Simulation summary

compound; symmetry; case; method; result
PtPd2NiSi4; Pm; -; PET-OMat-S (machine-learned potential); formation energy from the elements -0.5 eV/atom
Hg5SeTe4; Cm; (001) in-plane biaxial strain of +0.5%; GGA-PBEsol; "cell length a 15.19 Å; unit-cell parameter b 4.589 Å; c lattice constant 11.14 Å; theoretical density 7.885 g/cm³; nearest-neighbor distance averaged over all atoms 2.761 Å; shortest Hg–neighbor distance in the first coordination shell 2.669 Å"